{"compound": "PtSn2HfSe8", "system": "point defect Sb_Sn (site 2 of 2) in a sheet, 1 out of 6", "method": "DFT (r2SCAN)", "lattice constant a [Å]": 3.791, "unit cell dimension b [Å]": 12.93, "thickness between the outermost atoms [Å]": 3.218, "mean distance between the dopant and its 6 nearest neighbours [Å]": 2.760, "change in the in-plane area per atom [%]": 0.360}
{"compound": "Ti3Ni4As4", "space_group": "I-42m", "system": "neutral Ni-on-Ti antisite (site 2 of 2), 33-atom cell", "method": "hybrid DFT (HSE06)", "total spin magnetic moment of the cell [μ_B]": 2, "max. atomic spin moment ms [μ_B]": 1.091}
{"compound": "Au3Cu", "space_group": "R-3m", "system": "(11-20) surface, 7.1 Å film", "method": "DFT-LDA", "D(E) averaged from about 0.2 eV below to about 0.2 eV above EF [states/eV per atom]": 0.283}
{"compound": "PdCu3Ir4", "space_group": "C222", "method": "hybrid DFT (HSE06)", "B0 [GPa]": 263}
{"compound": "ordered SrAu2In0.5Ga1.5", "space_group": "P-4m2", "system": "point defect V_Au^{0} (site 1 of 3), supercell of 30 atoms", "method": "DFT (PBEsol)", "D(E) averaged from about 0.4 eV below to about 0.4 eV above EF [states/eV per atom]": 0.462}
{"compound": "Cu3SbTe4", "space_group": "Pmn21", "method": "DFT (PBEsol)", "formation energy [eV/atom]": 0.00}
{"compound": "Pt3B", "space_group": "P2221", "system": "point defect Al_B, 1 out of 8", "method": "DFT (r2SCAN)", "lattice constant a [Å]": 3.853, "unit cell dimension b [Å]": 7.321, "unit-cell parameter c [Å]": 4.006, "mean distance between the dopant and its 6 nearest neighbours [Å]": 2.401, "change in cell volume per atom [%]": 2.461}
{"compound": "GaIn5Y6", "space_group": "C2/m", "system": "point defect V_Y^{0} (next to 2 Ga, 6 In and 6 Y), supercell of 36 atoms", "method": "HSEsol", "D(E) averaged from about 0.4 eV below to about 0.4 eV above EF [states/eV per atom]": 0.453}
{"compound": "NbTa2Hf3C6", "space_group": "P3m1", "system": "point defect Sc_Hf (site 2 of 3), 1 out of 9", "method": "r2SCAN+SOC", "substitution energy E_sub [eV]": 0.50}
{"compound": "SnGe2Se2Te", "space_group": "Cmc21", "method": "DFT (r2SCAN)", "calculated lowest direct band-gap energy E_dir [eV]": 0.876}
{"compound": "Al4Cu2Ag (100) surface", "space_group": "I4mm", "system": "6.9 Å thick layer", "method": "DFT (PBEsol)", "remark": "doubtful: the cell's symmetry or starting geometry may have kept it from a lower structure", "workfunction [eV]": 4.12}
{"compound": "AlAgS2 (010) surface", "space_group": "Pna21", "system": "11.8 Å thick layer", "method": "DFT (r2SCAN)", "conduction band minimum below the vacuum level [eV]": 3.72}
{"compound": "Cu4Pd11AgB2", "space_group": "P4/mmm", "system": "middle impurity pair", "method": "PET-MAD-S 1.6 (machine-learned potential)", "pair interaction energy (negative = attractive) [eV]": 0.156}
{"compound": "Y2S2Se", "space_group": "Immm", "system": "point defect P_S, 1 out of 14", "method": "DFT (r2SCAN)", "calculated maximum gap around the Fermi energy [eV]": 1.311, "calculated ε(lowest unoccupied) − ε(highest occupied) [eV]": 0.541}
{"compound": "In2SrP2", "space_group": "C2/m", "method": "hybrid DFT (HSE06)", "calculated band-gap energy [eV]": 0.87}
{"compound": "AgCoTi4", "space_group": "P4/mmm", "method": "MACE-MPA-0 (machine-learned potential)", "formation energy [eV/atom]": -0.18}